Simulation summary

Within DFT (PBE), MgI2O6 (P21) is found to have a computed largest gap near EF of 3.466 eV and a computed ε(lowest unoccupied) − ε(highest occupied) of 3.466 eV.
Within DFT-LDA, a sheet of β-MgCl2 (P-3m1) (1 layer) is found to have an ionization potential of 8.40 eV.
Within PET-OMat-S (machine-learned potential), a neutral Ge vacancy (5-fold site) in Hf3Ge3N8 (Imm2) (28-atom cell, from the pure elements) is found to have a formation energy of 3.19 eV.
Within SevenNet-0 (machine-learned potential), a Cd atom occupying an Al lattice site in AlInGa2O6 (R3) (1/4 substitution) is found to have an energy of substitution of 6.43 eV.
Within SevenNet-0 (machine-learned potential), a neutral O vacancy defect (site 2 of 3) in TiSn3O8 (C222) (supercell size: 36 atoms, reference: pure elements) is found to have a formation energy of 3.66 eV.
The (110) surface of AlSb (film 19.8 angstroms in thickness) was studied in HSE06@PBE, where its E_vac − E_CBM equals 3.87 eV. In the lab, it shows an electron affinity of 3.65 eV (single crystal, (110) face, photoelectric threshold minus gap).
Within DFT-LDA, a neutral C vacancy defect (next to 2 Nb and 3 Ta) in TaNbC2 (P-6m2) (simulation box of 48 atoms) is found to have a mean radial displacement of the defect's first coordination shell (positive outward) of -0.016 Å and a maximum host-atom displacement Δr_max of 0.106 Å.
Al5P2As3 (I-4m2) was studied in PET-MAD-S 1.6+D3(BJ) (machine-learned potential), where its heat of formation equals -0.64 eV per atom.
Within DFT (PBEsol), TlGa3Al4 (R-3m) is found to have a crystal density of 5.886 g/cc, an a-axis lattice constant of 5.928 Å, a unit-cell edge length c of 14.50 Å, a mean separation ⟨d⟩ between gallium and its 12 closest neighbors of 2.963 Å and a mean separation ⟨d⟩ between thallium and its 12 closest neighbors of 2.963 Å.
Within DFT (PBE), the (11-20) surface of Be2YNbSi2 (P-3m1) (5.6 Å film) is found to have a DOS near EF (about ±0.2 eV) of 0.578 states/eV per atom.
CaPb (P4/mmm) was studied in DFT (PBEsol), where its atomic volume equals 28.7 Å³/atom.
Within r2SCAN+rVV10, a Ga atom occupying a Pb lattice site in rock-salt PbSe (1/16 substitution) (remark: doubtful: it includes the strain energy of another functional's geometry) is found to have an energy of substitution of 1.28 eV.
Within DFT (PBE), a Fe atom occupying a Co lattice site in Ta2Co (I4/mcm) (doped with 25% iron and biaxially strained by -1% in the (001) plane) is found to have a DOS near EF (about ±0.4 eV) of 0.982 states/eV per atom.
MgPdPt2N3F3 (Pm) was studied in r2SCAN meta-GGA, where its DOS near EF (about ±0.4 eV) equals 0.337 states/eV per atom.
Within DFT (PBEsol), a neutral Sb-on-As antisite defect (site 2 of 4) in In2GaAs2Sb (P3m1) (simulation box of 36 atoms) is found to have a computed ε(lowest unoccupied) − ε(highest occupied) of 0.000 eV.
Within r2SCAN+D4, a neutral Na vacancy defect (next to 1 Br and 5 Cl) in Na6Cl5Br (C2/m) (supercell size: 36 atoms, reference: pure elements) (remark: doubtful: it includes the strain energy of another functional's geometry) is found to have a formation energy of 5.31 eV.